Relaxed structures from a DFT study of Cr on Si's site at the Si core of the basal 30° Shockley partial in SiC (P63mc)

They can include metastable forms and reference structures, such as a clean host or a free molecule. Learned potentials proposed many of the starting structures, and made any amorphous part.

The defect in the perfect supercell (C448CrSi447, charge -2, net moment 4 μB), relaxed in r2SCAN:
896
Lattice="18.6574 -20.1532 -1.5388 18.6574 20.1532 1.5388 0 0 12.3107" pbc="T T T"
Si 17.776 -17.649 -0.013
C 17.76 -15.728 0.012
Si 15.995 -15.119 0.002
Si 21.322 -15.12 -0.004
C 15.989 -13.223 0
C 21.325 -13.224 0.002
Si 14.216 -12.598 0
Si 19.545 -12.602 -0.001
Si 24.875 -12.599 0
C 14.214 -10.7 0
C 19.546 -10.701 0
C 24.877 -10.702 0
Si 10.662 -10.079 0
Si 15.993 -10.081 0
Si 21.322 -10.081 0
Si 26.653 -10.079 0
C 10.662 -8.19 0
C 15.992 -8.189 0
C 21.323 -8.189 0
C 26.653 -8.19 0
Si 7.108 -7.557 0
Si 12.439 -7.559 0
Si 17.769 -7.56 0
Si 23.099 -7.56 0
Si 28.43 -7.557 0
C 7.112 -5.665 0
C 12.44 -5.664 0
C 17.77 -5.663 0
C 23.099 -5.664 0
C 28.429 -5.664 0
Si 5.332 -5.037 0
Si 10.662 -5.04 0
Si 15.993 -5.041 0
Si 21.323 -5.041 0
Si 26.654 -5.039 0
Si 31.987 -5.033 0
C 5.338 -3.154 0
C 10.665 -3.151 0
C 15.994 -3.151 0
C 21.322 -3.151 0
C 26.651 -3.151 0
C 31.982 -3.149 0
Si 3.552 -2.518 0
Si 8.886 -2.519 0
Si 14.216 -2.521 0
Si 19.546 -2.521 0
Si 24.876 -2.52 0
Si 30.209 -2.517 0
C 35.358 -0.678 -0.001
C 3.567 -0.63 0
C 8.892 -0.625 0
C 14.218 -0.625 0
C 19.545 -0.625 0
C 24.872 -0.625 0
C 30.198 -0.624 0
Si 5.327 -0.005 0
Si 10.663 -0.002 0
Si 15.993 -0.002 0
Si 21.322 -0.001 0
Si 26.652 -0.002 0
Si 31.987 -0.006 0
C 18.657 -18.265 1.543
Si 20.429 -17.643 1.532
C 15.098 -15.739 1.541
C 20.433 -15.738 1.537
Si 18.653 -15.12 1.537
C 13.325 -13.227 1.539
C 18.658 -13.223 1.541
C 23.989 -13.227 1.539
Si 16.881 -12.6 1.538
Si 22.21 -12.599 1.539
C 11.549 -10.702 1.539
C 16.88 -10.7 1.539
C 22.212 -10.7 1.54
Si 13.327 -10.079 1.539
Si 18.658 -10.081 1.538
Si 23.988 -10.08 1.539
C 7.997 -8.19 1.539
C 13.327 -8.189 1.539
C 18.658 -8.189 1.539
C 23.988 -8.189 1.539
C 29.318 -8.19 1.539
Si 9.773 -7.558 1.539
Si 15.104 -7.56 1.539
Si 20.434 -7.56 1.539
Si 25.765 -7.559 1.539
C 9.776 -5.664 1.539
C 15.105 -5.663 1.539
C 20.434 -5.663 1.539
C 25.764 -5.664 1.539
C 31.094 -5.664 1.539
Si 7.997 -5.038 1.539
Si 13.328 -5.04 1.539
Si 18.658 -5.041 1.539
Si 23.988 -5.04 1.539
Si 29.32 -5.038 1.539
C 8.002 -3.152 1.539
C 13.329 -3.151 1.539
C 18.658 -3.151 1.539
C 23.986 -3.151 1.538
C 29.315 -3.151 1.539
Si 6.22 -2.518 1.539
Si 11.551 -2.52 1.539
Si 16.881 -2.521 1.539
Si 22.211 -2.52 1.538
Si 27.542 -2.519 1.539
Si 32.873 -2.509 1.542
C 6.23 -0.625 1.539
C 11.555 -0.625 1.539
C 16.882 -0.625 1.539
C 22.209 -0.625 1.539
C 27.535 -0.625 1.539
Si 2.658 -0.011 1.543
Si 7.998 -0.002 1.539
Si 13.328 -0.002 1.539
Si 18.657 -0.001 1.539
Si 23.987 -0.002 1.538
Si 29.317 -0.002 1.539
Si 34.648 -0.01 1.529
C 2.672 1.887 1.542
C 8.001 1.888 1.539
C 13.33 1.887 1.539
C 18.658 1.887 1.539
C 23.986 1.887 1.539
C 29.314 1.888 1.539
C 34.64 1.888 1.541
Si 4.436 2.512 1.54
Si 9.773 2.517 1.539
Si 15.104 2.518 1.539
Si 20.434 2.519 1.539
Si 25.765 2.518 1.538
Si 31.099 2.514 1.538
C 4.447 4.414 1.54
C 9.776 4.413 1.539
C 15.105 4.413 1.539
C 20.434 4.413 1.539
C 25.763 4.413 1.539
C 31.093 4.413 1.539
Si 7.995 5.035 1.539
Si 13.327 5.037 1.539
Si 18.658 5.038 1.539
Si 23.988 5.037 1.538
Si 29.321 5.035 1.539
C 7.997 6.926 1.539
C 13.327 6.925 1.539
C 18.658 6.925 1.539
C 23.987 6.925 1.539
C 29.317 6.926 1.539
Si 11.549 7.557 1.539
Si 16.881 7.558 1.539
Si 22.211 7.558 1.539
Si 27.543 7.556 1.539
C 11.55 9.451 1.539
C 16.881 9.451 1.539
C 22.211 9.451 1.539
C 27.541 9.451 1.539
Si 13.327 10.077 1.539
Si 18.658 10.079 1.539
Si 23.988 10.076 1.539
C 13.326 11.962 1.539
C 18.657 11.963 1.539
C 23.99 11.961 1.539
Si 15.104 12.599 1.539
Si 20.432 12.602 1.539
C 15.101 14.487 1.539
C 20.433 14.492 1.539
Si 18.656 15.142 1.539
C 18.656 17.029 1.539
Si 16.853 17.651 1.538
Cr 18.65 20.128 1.539
C 32.84 -0.621 1.56
C 0.977 -0.677 1.681
Si 17.772 -17.641 3.073
C 17.766 -15.738 3.079
Si 15.992 -15.121 3.077
Si 21.318 -15.123 3.075
C 15.991 -13.226 3.078
C 21.324 -13.227 3.078
Si 14.216 -12.599 3.077
Si 19.546 -12.599 3.077
Si 24.875 -12.599 3.078
C 14.215 -10.701 3.077
C 19.547 -10.7 3.078
C 24.877 -10.702 3.078
Si 10.662 -10.079 3.078
Si 15.993 -10.081 3.077
Si 21.323 -10.08 3.078
Si 26.653 -10.079 3.078
C 10.662 -8.19 3.078
C 15.992 -8.189 3.078
C 21.323 -8.189 3.078
C 26.653 -8.19 3.078
Si 7.107 -7.557 3.078
Si 12.439 -7.559 3.078
Si 17.769 -7.56 3.077
Si 23.099 -7.559 3.078
Si 28.43 -7.558 3.077
C 7.111 -5.664 3.078
C 12.44 -5.664 3.078
C 17.77 -5.663 3.077
C 23.099 -5.664 3.077
C 28.428 -5.664 3.077
Si 5.331 -5.036 3.077
Si 10.662 -5.04 3.078
Si 15.993 -5.041 3.078
Si 21.323 -5.041 3.077
Si 26.654 -5.04 3.077
Si 31.984 -5.037 3.078
C 5.338 -3.152 3.079
C 10.666 -3.151 3.078
C 15.994 -3.151 3.077
C 21.322 -3.151 3.077
C 26.65 -3.151 3.078
C 31.977 -3.153 3.08
Si 3.556 -2.509 3.075
Si 8.886 -2.519 3.078
Si 14.217 -2.52 3.077
Si 19.546 -2.521 3.077
Si 24.876 -2.52 3.077
Si 30.206 -2.518 3.079
C 3.59 -0.621 3.089
C 8.892 -0.625 3.078
C 14.219 -0.625 3.077
C 19.545 -0.625 3.077
C 24.872 -0.625 3.077
C 30.189 -0.625 3.085
C 35.531 -0.63 3.082
Si 0.009 -0.01 3.065
Si 5.342 -0.002 3.084
Si 10.664 -0.002 3.078
Si 15.993 -0.002 3.077
Si 21.322 -0.001 3.077
Si 26.651 -0.002 3.078
Si 31.972 -0.001 3.083
C 5.339 1.889 3.079
C 10.666 1.887 3.078
C 15.994 1.887 3.077
C 21.322 1.887 3.077
C 26.65 1.888 3.078
C 31.976 1.889 3.082
Si 7.107 2.517 3.078
Si 12.439 2.518 3.078
Si 17.77 2.519 3.078
Si 23.099 2.519 3.077
Si 28.43 2.517 3.078
Si 33.763 2.513 3.073
C 7.112 4.414 3.078
C 12.441 4.413 3.078
C 17.77 4.413 3.078
C 23.099 4.413 3.077
C 28.428 4.413 3.077
Si 5.329 5.032 3.077
Si 10.662 5.036 3.078
Si 15.993 5.038 3.078
Si 21.323 5.038 3.077
Si 26.654 5.036 3.077
Si 31.985 5.033 3.078
C 10.662 6.925 3.078
C 15.993 6.925 3.078
C 21.322 6.925 3.077
C 26.652 6.925 3.078
Si 8.884 7.556 3.078
Si 14.215 7.558 3.078
Si 19.546 7.559 3.077
Si 24.877 7.557 3.078
Si 30.208 7.555 3.077
C 8.885 9.451 3.078
C 14.215 9.451 3.078
C 19.546 9.451 3.077
C 24.877 9.451 3.078
Si 10.661 10.076 3.078
Si 15.993 10.078 3.078
Si 21.322 10.079 3.077
Si 26.653 10.075 3.078
C 15.992 11.963 3.078
C 21.323 11.964 3.077
Si 12.439 12.597 3.077
Si 17.77 12.602 3.076
Si 23.1 12.597 3.077
C 17.768 14.491 3.076
C 23.105 14.485 3.078
Si 15.99 15.117 3.08
Si 21.325 15.118 3.077
C 15.983 16.989 3.086
C 21.335 16.989 3.078
Si 19.559 17.652 3.099
C 18.653 -18.262 4.616
Si 20.431 -17.642 4.616
C 15.1 -15.74 4.616
C 20.434 -15.74 4.616
Si 18.654 -15.123 4.616
C 13.326 -13.227 4.616
C 18.658 -13.226 4.616
C 23.989 -13.228 4.616
Si 16.881 -12.6 4.616
Si 22.21 -12.6 4.616
C 11.55 -10.702 4.616
C 16.881 -10.701 4.616
C 22.212 -10.702 4.616
Si 13.328 -10.08 4.616
Si 18.658 -10.08 4.616
Si 23.988 -10.08 4.616
C 7.997 -8.19 4.617
C 13.327 -8.189 4.616
C 18.657 -8.188 4.616
C 23.988 -8.19 4.616
C 29.318 -8.19 4.616
Si 9.773 -7.558 4.617
Si 15.104 -7.56 4.616
Si 20.434 -7.56 4.616
Si 25.765 -7.559 4.616
C 9.775 -5.664 4.617
C 15.105 -5.663 4.616
C 20.434 -5.663 4.616
C 25.763 -5.664 4.616
C 31.092 -5.665 4.617
Si 7.997 -5.038 4.616
Si 13.328 -5.04 4.617
Si 18.658 -5.041 4.616
Si 23.988 -5.04 4.616
Si 29.318 -5.039 4.617
C 8.002 -3.151 4.617
C 13.33 -3.151 4.616
C 18.658 -3.151 4.616
C 23.986 -3.151 4.616
C 29.313 -3.152 4.617
Si 6.221 -2.517 4.616
Si 11.552 -2.52 4.616
Si 16.881 -2.521 4.616
Si 22.21 -2.52 4.616
Si 27.54 -2.52 4.617
Si 32.872 -2.518 4.616
C 0.883 -0.62 4.636
C 6.237 -0.625 4.622
C 11.556 -0.625 4.616
C 16.882 -0.625 4.616
C 22.208 -0.625 4.616
C 27.532 -0.625 4.618
C 32.864 -0.625 4.619
Si 2.663 -0.007 4.611
Si 8.003 -0.002 4.619
Si 13.329 -0.002 4.616
Si 18.657 -0.001 4.616
Si 23.986 -0.001 4.616
Si 29.312 -0.001 4.619
Si 34.652 -0.005 4.611
C 2.666 1.887 4.616
C 8.003 1.888 4.617
C 13.33 1.887 4.616
C 18.658 1.887 4.616
C 23.985 1.887 4.616
C 29.312 1.888 4.618
C 34.646 1.888 4.616
Si 4.439 2.513 4.615
Si 9.774 2.518 4.617
Si 15.105 2.519 4.616
Si 20.434 2.519 4.616
Si 25.764 2.518 4.616
Si 31.095 2.517 4.617
C 4.443 4.412 4.616
C 9.776 4.413 4.617
C 15.105 4.413 4.616
C 20.434 4.413 4.616
C 25.763 4.413 4.616
C 31.091 4.414 4.617
Si 7.996 5.035 4.617
Si 13.327 5.037 4.616
Si 18.658 5.038 4.616
Si 23.988 5.037 4.616
Si 29.319 5.036 4.617
C 7.998 6.926 4.617
C 13.328 6.925 4.616
C 18.657 6.925 4.616
C 23.987 6.926 4.616
C 29.317 6.926 4.617
Si 11.55 7.557 4.616
Si 16.881 7.558 4.616
Si 22.211 7.558 4.616
Si 27.542 7.556 4.616
C 11.55 9.45 4.616
C 16.881 9.45 4.616
C 22.211 9.451 4.616
C 27.541 9.451 4.617
Si 13.326 10.076 4.616
Si 18.657 10.079 4.616
Si 23.988 10.077 4.617
C 13.325 11.962 4.616
C 18.657 11.963 4.616
C 23.989 11.963 4.617
Si 15.103 12.596 4.617
Si 20.434 12.6 4.617
C 15.1 14.484 4.619
C 20.434 14.488 4.617
Si 18.654 15.118 4.618
C 18.652 16.99 4.623
Si 16.881 17.636 4.614
Si 17.772 -17.641 6.16
C 17.766 -15.738 6.153
Si 15.992 -15.121 6.156
Si 21.318 -15.123 6.158
C 15.991 -13.226 6.155
C 21.324 -13.227 6.155
Si 14.216 -12.599 6.156
Si 19.546 -12.599 6.155
Si 24.875 -12.599 6.155
C 14.215 -10.701 6.155
C 19.547 -10.7 6.155
C 24.877 -10.702 6.155
Si 10.662 -10.079 6.155
Si 15.993 -10.081 6.155
Si 21.323 -10.08 6.155
Si 26.653 -10.079 6.155
C 10.662 -8.19 6.155
C 15.992 -8.189 6.155
C 21.323 -8.189 6.155
C 26.653 -8.19 6.155
Si 7.107 -7.556 6.155
Si 12.439 -7.559 6.155
Si 17.769 -7.56 6.155
Si 23.099 -7.559 6.155
Si 28.43 -7.558 6.155
C 7.109 -5.663 6.155
C 12.441 -5.664 6.155
C 17.77 -5.663 6.155
C 23.099 -5.664 6.155
C 28.427 -5.665 6.155
Si 5.329 -5.035 6.155
Si 10.663 -5.04 6.155
Si 15.993 -5.041 6.155
Si 21.323 -5.041 6.155
Si 26.653 -5.04 6.155
Si 31.983 -5.038 6.155
C 10.666 -3.152 6.155
C 15.994 -3.151 6.155
C 21.322 -3.151 6.155
C 26.649 -3.152 6.155
C 31.978 -3.152 6.155
C 5.334 -3.15 6.155
Si 3.55 -2.513 6.155
Si 8.888 -2.519 6.155
Si 14.217 -2.52 6.155
Si 19.546 -2.521 6.155
Si 24.875 -2.52 6.155
Si 30.206 -2.519 6.155
C 3.56 -0.623 6.155
C 8.898 -0.625 6.155
C 14.219 -0.625 6.155
C 19.545 -0.625 6.155
C 24.87 -0.625 6.155
C 30.198 -0.625 6.155
C 35.531 -0.625 6.155
Si 0.001 -0.001 6.155
Si 5.333 -0.003 6.155
Si 10.667 -0.002 6.155
Si 15.993 -0.002 6.155
Si 21.322 -0.001 6.155
Si 26.647 -0.001 6.155
Si 31.983 -0.002 6.155
C 5.335 1.887 6.155
C 10.667 1.888 6.155
C 15.994 1.887 6.155
C 21.322 1.887 6.155
C 26.648 1.888 6.155
C 31.979 1.888 6.155
Si 7.107 2.516 6.155
Si 12.44 2.518 6.155
Si 17.77 2.519 6.155
Si 23.099 2.519 6.155
Si 28.428 2.518 6.155
Si 33.764 2.514 6.155
C 7.11 4.413 6.155
C 12.441 4.413 6.155
C 17.77 4.413 6.155
C 23.099 4.413 6.155
C 28.426 4.414 6.155
Si 5.328 5.032 6.155
Si 10.662 5.036 6.155
Si 15.993 5.038 6.155
Si 21.323 5.038 6.155
Si 26.653 5.037 6.155
Si 31.985 5.034 6.155
C 10.663 6.925 6.155
C 15.992 6.925 6.155
C 21.322 6.925 6.155
C 26.652 6.926 6.155
Si 8.884 7.556 6.155
Si 14.215 7.557 6.155
Si 19.546 7.558 6.155
Si 24.876 7.558 6.155
Si 30.208 7.555 6.155
C 14.215 9.45 6.155
C 8.885 9.451 6.155
C 19.546 9.45 6.155
C 24.876 9.451 6.155
Si 10.661 10.075 6.155
Si 15.992 10.076 6.155
Si 21.323 10.078 6.155
Si 26.653 10.076 6.155
C 15.991 11.96 6.156
C 21.323 11.963 6.155
Si 12.438 12.596 6.155
Si 17.768 12.597 6.156
Si 23.099 12.599 6.155
C 17.766 14.484 6.157
C 23.1 14.491 6.155
Si 15.991 15.116 6.156
Si 21.32 15.122 6.154
C 15.987 16.999 6.157
C 21.323 17.005 6.154
Si 19.54 17.646 6.154
C 18.656 -18.265 7.69
Si 20.429 -17.643 7.701
C 15.098 -15.739 7.692
C 20.433 -15.738 7.696
Si 18.653 -15.12 7.696
C 13.325 -13.227 7.694
C 18.658 -13.223 7.692
C 23.989 -13.227 7.693
Si 16.881 -12.6 7.695
Si 22.21 -12.599 7.694
C 11.549 -10.702 7.694
C 16.88 -10.7 7.694
C 22.212 -10.7 7.693
Si 13.327 -10.079 7.694
Si 18.658 -10.081 7.694
Si 23.987 -10.08 7.694
C 7.997 -8.19 7.694
C 13.327 -8.189 7.694
C 18.658 -8.189 7.694
C 23.988 -8.189 7.694
C 29.317 -8.19 7.694
Si 9.773 -7.558 7.694
Si 15.104 -7.56 7.694
Si 20.434 -7.56 7.694
Si 25.765 -7.559 7.694
C 9.775 -5.664 7.694
C 15.105 -5.664 7.694
C 20.434 -5.663 7.694
C 25.763 -5.664 7.694
C 31.092 -5.665 7.694
Si 7.997 -5.038 7.694
Si 13.328 -5.04 7.694
Si 18.658 -5.041 7.694
Si 23.988 -5.04 7.694
Si 29.318 -5.039 7.694
C 8.002 -3.151 7.693
C 13.33 -3.151 7.694
C 18.658 -3.151 7.694
C 23.986 -3.151 7.694
C 29.313 -3.152 7.693
Si 6.221 -2.517 7.694
Si 11.552 -2.52 7.694
Si 16.881 -2.521 7.694
Si 22.21 -2.52 7.694
Si 27.54 -2.52 7.693
Si 32.872 -2.518 7.694
C 0.883 -0.62 7.674
C 6.237 -0.625 7.689
C 11.556 -0.625 7.695
C 16.882 -0.625 7.694
C 22.208 -0.625 7.694
C 27.532 -0.625 7.692
C 32.864 -0.625 7.691
Si 2.663 -0.007 7.699
Si 8.003 -0.002 7.691
Si 13.329 -0.002 7.694
Si 18.657 -0.001 7.694
Si 23.986 -0.002 7.694
Si 29.312 -0.001 7.691
Si 34.652 -0.005 7.699
C 2.666 1.887 7.694
C 8.003 1.888 7.693
C 13.33 1.887 7.694
C 18.658 1.887 7.694
C 23.985 1.887 7.694
C 29.312 1.888 7.693
C 34.645 1.888 7.694
Si 4.439 2.513 7.696
Si 9.774 2.518 7.694
Si 15.105 2.519 7.694
Si 20.434 2.519 7.694
Si 25.764 2.518 7.694
Si 31.095 2.517 7.694
C 4.443 4.412 7.694
C 9.776 4.413 7.694
C 15.105 4.413 7.694
C 20.434 4.413 7.694
C 25.763 4.413 7.694
C 31.091 4.414 7.693
Si 7.996 5.035 7.694
Si 13.327 5.037 7.694
Si 18.658 5.038 7.694
Si 23.988 5.037 7.694
Si 29.319 5.036 7.694
C 7.997 6.926 7.694
C 13.327 6.925 7.694
C 18.658 6.925 7.694
C 23.987 6.925 7.694
C 29.317 6.926 7.694
Si 11.55 7.556 7.694
Si 16.881 7.558 7.694
Si 22.211 7.558 7.694
Si 27.542 7.556 7.694
C 16.881 9.449 7.694
C 11.55 9.45 7.694
C 22.211 9.451 7.694
C 27.541 9.451 7.694
Si 13.326 10.076 7.694
Si 18.658 10.077 7.694
Si 23.988 10.078 7.694
C 13.325 11.962 7.694
C 18.658 11.961 7.694
C 23.988 11.964 7.694
Si 15.103 12.596 7.694
Si 20.434 12.6 7.694
C 15.1 14.486 7.694
C 20.434 14.49 7.694
Si 18.654 15.119 7.694
C 18.655 17 7.694
Si 16.879 17.637 7.694
Si 17.775 -17.649 9.246
C 17.76 -15.728 9.221
Si 15.995 -15.119 9.23
Si 21.322 -15.12 9.236
C 15.989 -13.223 9.232
C 21.325 -13.224 9.231
Si 14.216 -12.598 9.233
Si 19.545 -12.602 9.234
Si 24.875 -12.599 9.233
C 14.214 -10.7 9.233
C 19.546 -10.701 9.233
C 24.877 -10.702 9.233
Si 10.662 -10.079 9.233
Si 15.993 -10.081 9.233
Si 21.322 -10.081 9.233
Si 26.653 -10.079 9.233
C 10.662 -8.19 9.233
C 15.992 -8.189 9.233
C 21.323 -8.189 9.233
C 26.653 -8.19 9.233
Si 7.107 -7.557 9.233
Si 12.439 -7.559 9.233
Si 17.769 -7.56 9.233
Si 23.099 -7.56 9.233
Si 28.43 -7.558 9.233
C 7.111 -5.664 9.232
C 12.44 -5.664 9.233
C 17.77 -5.664 9.233
C 23.099 -5.664 9.233
C 28.428 -5.664 9.233
Si 5.331 -5.036 9.233
Si 10.662 -5.04 9.233
Si 15.993 -5.041 9.233
Si 21.323 -5.041 9.233
Si 26.654 -5.04 9.233
Si 31.984 -5.037 9.232
C 5.338 -3.152 9.232
C 10.666 -3.151 9.233
C 15.994 -3.151 9.233
C 21.322 -3.151 9.233
C 26.65 -3.151 9.233
C 31.977 -3.153 9.23
Si 3.556 -2.509 9.235
Si 8.886 -2.519 9.233
Si 14.217 -2.521 9.233
Si 19.546 -2.521 9.233
Si 24.876 -2.52 9.233
Si 30.206 -2.518 9.231
C 3.59 -0.621 9.222
C 8.892 -0.625 9.233
C 14.219 -0.625 9.233
C 19.545 -0.625 9.233
C 24.872 -0.625 9.233
C 30.189 -0.625 9.226
C 35.531 -0.63 9.228
Si 0.009 -0.011 9.245
Si 5.342 -0.002 9.226
Si 10.664 -0.002 9.233
Si 15.993 -0.002 9.233
Si 21.322 -0.001 9.233
Si 26.651 -0.002 9.233
Si 31.972 -0.002 9.228
C 5.339 1.889 9.232
C 10.666 1.887 9.233
C 15.994 1.887 9.233
C 21.322 1.887 9.233
C 26.65 1.888 9.233
C 31.976 1.889 9.229
Si 7.107 2.517 9.232
Si 12.439 2.518 9.233
Si 17.77 2.519 9.233
Si 23.099 2.519 9.233
Si 28.43 2.517 9.233
Si 33.763 2.513 9.238
C 7.112 4.414 9.232
C 12.441 4.413 9.233
C 17.77 4.413 9.233
C 23.099 4.413 9.233
C 28.428 4.413 9.233
Si 5.329 5.032 9.233
Si 10.662 5.036 9.233
Si 15.993 5.038 9.233
Si 21.323 5.038 9.233
Si 26.654 5.036 9.233
Si 31.985 5.033 9.232
C 10.662 6.925 9.233
C 15.992 6.925 9.233
C 21.322 6.925 9.233
C 26.652 6.926 9.233
Si 8.883 7.555 9.233
Si 14.215 7.557 9.233
Si 19.546 7.558 9.233
Si 24.877 7.557 9.233
Si 30.208 7.555 9.233
C 14.215 9.45 9.233
C 8.884 9.451 9.233
C 19.546 9.45 9.233
C 24.876 9.451 9.232
Si 10.661 10.075 9.233
Si 15.992 10.076 9.233
Si 21.323 10.078 9.233
Si 26.653 10.076 9.233
C 15.991 11.96 9.232
C 21.323 11.963 9.232
Si 12.438 12.596 9.233
Si 17.768 12.597 9.232
Si 23.099 12.599 9.233
C 17.766 14.484 9.231
C 23.1 14.491 9.233
Si 15.991 15.116 9.232
Si 21.32 15.122 9.234
C 15.987 16.999 9.231
C 21.323 17.005 9.234
Si 19.54 17.646 9.234
C 0.977 -0.677 10.629
C 18.657 -18.149 10.772
Si 20.419 -17.649 10.772
C 15.103 -15.738 10.772
C 20.449 -15.729 10.772
Si 18.656 -15.137 10.772
C 13.325 -13.227 10.772
C 18.657 -13.23 10.772
C 23.989 -13.227 10.772
Si 16.882 -12.602 10.772
Si 22.209 -12.6 10.772
C 11.549 -10.702 10.772
C 16.881 -10.701 10.772
C 22.212 -10.701 10.772
Si 13.327 -10.079 10.772
Si 18.658 -10.081 10.772
Si 23.987 -10.08 10.772
C 7.997 -8.19 10.771
C 13.327 -8.189 10.772
C 18.658 -8.189 10.772
C 23.988 -8.189 10.772
C 29.318 -8.19 10.772
Si 9.773 -7.558 10.772
Si 15.104 -7.56 10.772
Si 20.434 -7.56 10.772
Si 25.765 -7.559 10.772
C 9.776 -5.664 10.772
C 15.105 -5.663 10.772
C 20.434 -5.664 10.772
C 25.764 -5.664 10.772
C 31.094 -5.664 10.772
Si 7.997 -5.038 10.772
Si 13.328 -5.04 10.772
Si 18.658 -5.041 10.772
Si 23.988 -5.04 10.772
Si 29.32 -5.038 10.772
C 8.002 -3.152 10.771
C 13.329 -3.151 10.772
C 18.658 -3.151 10.772
C 23.986 -3.151 10.772
C 29.315 -3.151 10.772
Si 6.22 -2.518 10.772
Si 11.551 -2.52 10.772
Si 16.881 -2.521 10.772
Si 22.211 -2.52 10.772
Si 27.542 -2.519 10.772
Si 32.873 -2.509 10.768
C 6.23 -0.625 10.771
C 11.555 -0.625 10.772
C 16.882 -0.625 10.772
C 22.209 -0.625 10.772
C 27.535 -0.625 10.771
C 32.84 -0.621 10.75
Si 2.658 -0.011 10.768
Si 7.998 -0.002 10.772
Si 13.328 -0.002 10.772
Si 18.657 -0.001 10.772
Si 23.987 -0.002 10.772
Si 29.317 -0.002 10.771
Si 34.648 -0.01 10.781
C 2.672 1.887 10.769
C 8.001 1.888 10.772
C 13.33 1.887 10.772
C 18.658 1.887 10.772
C 23.986 1.887 10.772
C 29.314 1.888 10.771
C 34.64 1.888 10.769
Si 4.436 2.512 10.771
Si 9.773 2.517 10.772
Si 15.104 2.518 10.772
Si 20.434 2.519 10.772
Si 25.765 2.518 10.772
Si 31.099 2.514 10.772
C 4.447 4.414 10.771
C 9.776 4.413 10.772
C 15.105 4.413 10.772
C 20.434 4.413 10.772
C 25.763 4.413 10.772
C 31.093 4.413 10.772
Si 7.995 5.035 10.772
Si 13.327 5.037 10.772
Si 18.658 5.038 10.772
Si 23.988 5.037 10.772
Si 29.321 5.035 10.772
C 7.997 6.926 10.772
C 13.327 6.925 10.772
C 18.657 6.925 10.772
C 23.987 6.925 10.771
C 29.317 6.926 10.772
Si 11.549 7.556 10.772
Si 16.881 7.558 10.772
Si 22.211 7.558 10.772
Si 27.543 7.556 10.772
C 11.55 9.45 10.772
C 16.881 9.45 10.772
C 22.211 9.451 10.772
C 27.542 9.451 10.771
Si 13.326 10.076 10.772
Si 18.657 10.079 10.772
Si 23.988 10.077 10.771
C 13.325 11.962 10.772
C 18.657 11.963 10.772
C 23.989 11.963 10.771
Si 15.103 12.596 10.771
Si 20.434 12.6 10.771
C 15.1 14.484 10.769
C 20.434 14.488 10.771
Si 18.654 15.118 10.77
C 18.652 16.989 10.764
Si 16.881 17.636 10.774
C 5.335 1.887 12.311
C 10.665 1.887 12.311
C 15.994 1.887 12.311
C 21.322 1.887 12.31
C 26.65 1.887 12.31
C 31.98 1.887 12.31
Si 7.104 2.515 12.311
Si 12.439 2.518 12.311
Si 17.769 2.519 12.311
Si 23.099 2.519 12.31
Si 28.431 2.517 12.31
Si 33.768 2.511 12.31
C 7.111 4.413 12.311
C 12.44 4.413 12.311
C 17.77 4.413 12.311
C 23.099 4.413 12.31
C 28.428 4.413 12.31
Si 5.329 5.032 12.311
Si 10.661 5.036 12.311
Si 15.993 5.038 12.311
Si 21.323 5.038 12.31
Si 26.655 5.036 12.31
Si 31.989 5.033 12.31
C 10.662 6.925 12.311
C 15.993 6.925 12.311
C 21.322 6.925 12.31
C 26.653 6.925 12.31
Si 8.883 7.556 12.311
Si 14.215 7.558 12.311
Si 19.546 7.559 12.311
Si 24.877 7.557 12.31
Si 30.209 7.555 12.31
C 8.885 9.451 12.311
C 14.215 9.451 12.311
C 19.546 9.451 12.311
C 24.877 9.45 12.31
Si 10.661 10.076 12.311
Si 15.993 10.078 12.311
Si 21.322 10.079 12.311
Si 26.654 10.075 12.31
C 15.992 11.963 12.31
C 21.323 11.964 12.311
Si 12.439 12.597 12.311
Si 17.77 12.602 12.312
Si 23.1 12.597 12.31
C 17.768 14.491 12.312
C 23.105 14.485 12.31
Si 15.99 15.117 12.307
Si 21.325 15.118 12.311
C 15.983 16.989 12.302
C 21.335 16.989 12.31
Si 19.559 17.652 12.289
